Calculated properties

compound & symmetry & case & method & remark & result \\
\hline
TiBa₂S₄ & P2₁/m & Cl(S), 2e position (0.63, 0.25, 0.95), grown under conditions most conducive to this defect & r²SCAN+rVV10 with HSE06 band edges & further charges may be stable & formation energy at the VBM for charge state +1 -0.97 eV; formation energy at the VBM for charge state 0 1.52 eV; formation energy at the VBM for charge state -1 5.47 eV \\
Be₂BaSi₂O₇ & Pmn2₁ & P(Si), at the allowed chemical potentials that minimize its formation energy & r²SCAN with HSE06 band edges & further charges may be stable & formation energy at the VBM for charge state +1 -3.65 eV; formation energy at the VBM for charge state 0 3.05 eV; formation energy at the VBM for charge state -1 8.17 eV \\
Ba₃ScCO₃F₇ & Cmcm & F(O), 8g (0.1, 0.59, 0.25), in the defect's most favourable growth limit & r²SCAN with HSE06 band edges & further charges may be stable & formation energy at the VBM for charge state +1 -1.70 eV; formation energy at the VBM for charge state 0 2.47 eV; formation energy at the VBM for charge state -1 6.06 eV \\
Cd₂HgMgS₄ & I4̄2m & V(Mg), at the allowed chemical potentials that minimize its formation energy & r²SCAN+rVV10 with HSE06 band edges & further charges may be stable & formation energy at the VBM for charge state +4 0.24 eV; formation energy at the VBM for charge state +3 0.37 eV; formation energy at the VBM for charge state +2 0.45 eV; formation energy at the VBM for charge state 0 1.90 eV; formation energy at the VBM for charge state -2 4.33 eV \\
Al₂ZnSe₄ & I4̄ & Sm(Zn), at the allowed chemical potentials that minimize its formation energy & r²SCAN with HSE06 band edges & - & formation energy at the VBM for charge state +1 -0.47 eV; formation energy at the VBM for charge state -1 5.50 eV; formation energy at the VBM for charge state -2 9.39 eV; formation energy at the VBM for charge state -3 12.89 eV \\
CuBO₂ & I4̄2d & Ge(B), at the allowed chemical potentials that minimize its formation energy & r²SCAN with HSE06 band edges & further charges may be stable & formation energy at the VBM for charge state -1 4.37 eV \\
CdCsAsSe₃ & P2₁/c & Hᵢ, at the allowed chemical potentials that minimize its formation energy & r²SCAN+rVV10 with HSE06 band edges & further charges may be stable & formation energy at the VBM for charge state +1 0.17 eV; formation energy at the VBM for charge state 0 1.75 eV; formation energy at the VBM for charge state -1 3.21 eV \\
Nb₂OF₈ & P2/c & V(F), 4g (0.46, 0.1, 0.08), in the defect's most favourable growth limit & r²SCAN+rVV10 with HSE06 band edges & - & formation energy at the VBM for charge state +1 -4.03 eV; formation energy at the VBM for charge state 0 0.71 eV; formation energy at the VBM for charge state -1 7.69 eV \\
Al₂SnB₂O₆F₂ & I4₁/amd & S(F), at the allowed chemical potentials that minimize its formation energy & r²SCAN with HSE06 band edges & - & formation energy at the VBM for charge state +2 1.76 eV; formation energy at the VBM for charge state +1 2.06 eV; formation energy at the VBM for charge state 0 3.17 eV; formation energy at the VBM for charge state -1 5.51 eV \\
In₂C₃N₆ & R3̄c & V(In), chemical potentials set by the host's decomposition products & r²SCAN with HSE06 band edges & - & formation energy at the VBM for charge state +1 5.69 eV; formation energy at the VBM for charge state -1 7.77 eV; formation energy at the VBM for charge state -2 8.80 eV; formation energy at the VBM for charge state -3 11.12 eV \\
La₄Si₂O₇Se₃ & I4₁/amd & Hᵢ, at the allowed chemical potentials that minimize its formation energy & r²SCAN with HSE06 band edges & - & formation energy at the VBM for charge state +1 -0.13 eV; formation energy at the VBM for charge state -1 3.79 eV \\
Ag2CdGeS4 & Pmn21 & Ge on Cd's site, in the growth that favours it most & r²SCAN with HSE06 band edges & further charges may be stable & formation energy at the VBM for charge state +2 -0.48 eV; formation energy at the VBM for charge state +1 0.11 eV; formation energy at the VBM for charge state 0 0.69 eV \\
HfAs₂O₇ & P2₁/c & N(O), 4e position (0.46, 0.07, 0.36), grown under conditions most conducive to this defect & r²SCAN with HSE06 band edges & further charges may be stable & formation energy at the VBM for charge state +2 0.47 eV; formation energy at the VBM for charge state +1 2.44 eV; formation energy at the VBM for charge state 0 4.34 eV; formation energy at the VBM for charge state -1 7.42 eV \\
W2SeS3 & Pm & interstitial Se, in the growth that favours it most & r²SCAN+rVV10 with HSE06 band edges & further charges may be stable & formation energy at the VBM for charge state 0 3.50 eV \\
orthorhombic SnSe & Pnma & Seᵢ, at the allowed chemical potentials that minimize its formation energy & r²SCAN+rVV10 with HSE06 band edges & further charges may be stable & formation energy at the VBM for charge state +2 2.17 eV; formation energy at the VBM for charge state 0 2.13 eV; formation energy at the VBM for charge state -1 3.13 eV; formation energy at the VBM for charge state -2 3.80 eV \\
6H-SiC & P6₃mc & Al(Si), 2a (0, 0, 0), allowed μ_i giving the lowest defect ΔH_f & r²SCAN with HSE06 band edges & further charges may be stable & formation energy at the VBM for charge state -1 2.17 eV \\
Bi₂Se₂S & R3m & N(S), at the allowed chemical potentials that minimize its formation energy & r²SCAN+rVV10 with HSE06 band edges & - & formation energy at the VBM for charge state +3 2.17 eV; formation energy at the VBM for charge state +2 2.83 eV; formation energy at the VBM for charge state +1 3.40 eV; formation energy at the VBM for charge state -1 3.48 eV \\
LaLuO3 & Pnma & Cl on O's site, site 4c at 0.45 0.25 0.62, in the growth that favours it most & r²SCAN with HSE06 band edges & - & formation energy at the VBM for charge state +1 -2.06 eV; formation energy at the VBM for charge state 0 4.22 eV; formation energy at the VBM for charge state -1 9.22 eV \\
TiZr₄Pb₅O₁₅ & Cm & Al(Ti), at the allowed chemical potentials that minimize its formation energy & r²SCAN with HSE06 band edges & further charges may be stable & formation energy at the VBM for charge state -1 2.09 eV \\
CuAu-ordered GaAs₀.₅P₀.₅ & - & Mg(Ga), at the allowed chemical potentials that minimize its formation energy & r²SCAN with HSE06 band edges & further charges may be stable & formation energy at the VBM for charge state -1 1.26 eV \\
BiYSe₃ & P2₁/m & Bi(Y), at the allowed chemical potentials that minimize its formation energy & r²SCAN+rVV10 with HSE06 band edges & further charges may be stable & formation energy at the VBM for charge state 0 0.05 eV \\
skutterudite Rh₂Ge₃Se₃ & - & As(Se), 18f (0.02, 0.19, 0.33), growth conditions giving the lowest defect formation energy & r²SCAN with HSE06 band edges & - & formation energy at the VBM for charge state 0 0.20 eV; formation energy at the VBM for charge state -1 0.20 eV \\
C6H7BrO3 & P212121 & Br vacancy, in equilibrium with the phases into which the crystal would decompose & r²SCAN+rVV10 with HSE06 band edges & - & formation energy at the VBM for charge state +1 0.85 eV; formation energy at the VBM for charge state 0 1.65 eV; formation energy at the VBM for charge state -1 5.60 eV \\
ZrSe₃ & P2₁/m & S(Se), 2e position (0.74, 0.25, 0.45), grown under conditions most conducive to this defect & r²SCAN+rVV10 with HSE06 band edges & - & formation energy at the VBM for charge state 0 0.05 eV \\